DFT results

- Pd3Pt [P-6m2]: PBEsol calculated band gap 0.00 eV
- YLuGa2Te6 [Cm]: r²SCAN+D3(BJ)-ATM electron effective mass 0.28 electron masses
- BaGeTeO6 [P-6c2]: LDA mean electronic relative permittivity 3.467, long-wavelength refractive index (mean over directions) 1.862, birefringence (extraordinary less ordinary index) -0.115
- AlTlZnSe2STe [P1]: rVV10 hole mass (harmonic mean over directions) 0.247 m_e
- PbMg2SiSb4 [I-4]: PBEsol (remark: without LO-TO splitting) highest zone-center phonon 326 cm⁻¹
- CdPb3Se3Te [R3m]: GFN1-xTB (tight binding) volume 28.7 Å³ per atom
- HfSeH2 [R3m], -2.25% biaxial strain in the (0001) plane: rev-vdW-DF2 volume 11.3 Å³ per atom
- Mg4GeSe5 [I4/m]: r²SCAN electron effective mass 0.16 electron masses
- α′-FeCo: HSE06 density of states within about 0.2 eV of the Fermi level 0.129 states/eV per atom, spin polarisation near the Fermi level 78.35 %, largest spin moment on one atom 3.337 μB; vs experiment: ordered moment = 3 μB (B2, for Fe, ordered alloy, approximate value, polarised neutron diffraction)
- YRbO2 [P6_3/mmc]: LAK (remark: doubtful: it includes the strain energy of another functional's geometry) formation energy -3.03 eV per atom
- ZrIr2Pt [P4/mmm]: PET-OMat-S (machine-learned potential) lowest optical phonon at the zone centre (negative if imaginary) 124.7 cm⁻¹
- Rb2BiSbO4 [C2]: r²SCAN mean electronic relative permittivity 3.577, long-wavelength refractive index (mean over directions) 1.891
- Ta3Ir [Pm-3n]: PBEsol volume 16.7 Å³ per atom
- TiGaB [P-6m2]: r²SCAN (remark: without LO-TO splitting) highest zone-center phonon 639 cm⁻¹
- cubic AlLiK2F6: HSE06 calculated band gap 10.27 eV
- MgAl2SnO6 [R3], +1% biaxial strain in the (0001) plane: HSE06 calculated band gap 5.00 eV
- Hf2GeN [P6_3/mmc]: LAK density of states within about 0.2 eV of the Fermi level 0.327 states/eV per atom
- CuHg3 [I4/mmm]: HSE06 formation energy 0.16 eV per atom
- ZnTa4C2P [P-6m2]: r²SCAN formation energy -0.66 eV per atom
- AlAgSiS4 [I-4]: MACE-MPA-0 (machine-learned potential) lowest optical phonon at the zone centre (negative if imaginary) 62.26 cm⁻¹
- ordered Mg0.5Zn0.5S [R3m]: PET-OMAD-S (machine-learned potential) formation energy -1.11 eV per atom
- Ge4Sn2SeTe5 [P3m1]: r²SCAN formation energy -0.12 eV per atom
- Ga2AlCuLa [Fmm2]: MACE-MPA-0 (machine-learned potential) highest zone-centre vibration of the computed cell 288.9 cm⁻¹, energy of mixing from LaCuGa3 and LaCuAl3 in the I4mm structure 23.62 meV/atom
- Rb2KTeH [P4/mmm], +3% uniaxial strain along [100], other dimensions held: DD-PBE0 calculated smallest direct gap 4.195 eV
- AuLaO2 [R-3m], +1.5% biaxial strain in the (0001) plane, other dimensions held: r²SCAN (remark: without LO-TO splitting) highest zone-center phonon 621 cm⁻¹
- Ga2Te3 [I4_1md], +1.5% biaxial strain in the (001) plane, other dimensions held: PBEsol (remark: doubtful) mean electronic relative permittivity 8.071, long-wavelength refractive index (mean over directions) 2.841
- Ti2NbZrN4 [Pmm2]: PET-OMat-S (machine-learned potential) bulk modulus 256 GPa
- TlCsSe [C2/m]: rMS-RPBEl volume 45.9 Å³ per atom
- InAl5As3P3 [P3m1]: PBEsol calculated smallest direct gap 1.191 eV
- Ni5GeSn [P4/mmm]: PET-OMat-S (machine-learned potential) volume 13.3 Å³ per atom
- In4P2BiSb [P-4m2]: PET-OMAD-S (machine-learned potential) shear modulus (Hill average) 19.61 GPa, Young's modulus (Hill average) 51.80 GPa, elastic constant C11 79.35 GPa, elastic constant C12 25.15 GPa, elastic constant C13 39.71 GPa, elastic constant C33 65.16 GPa
- NiCo2Si3P6 [C2], at 8 GPa: r²SCAN lowest optical phonon at the zone centre (negative if imaginary) 36.76 cm⁻¹